ωB97X-D3(BJ) gives the reaction of Co(CH2CHCH2)(CO)3 with SiH2Cl2 to form Co(SiHCl2)(CO)3 and CH3CHCH2 in the gas phase a ΔS‡(298 K, 1 bar) relative to separated reactants on the singlet surface of -172.3 J/(mol K) and a zero-point energy correction to the activation enthalpy from separated reactants (singlet pathway) of -0.2 kJ mol⁻¹.

ωB97M-V//ωB97X-D3(BJ) predicts that gaseous AlHEt⁻ (anion of: ethylhydridoaluminium) has a GS spin multiplicity of 1.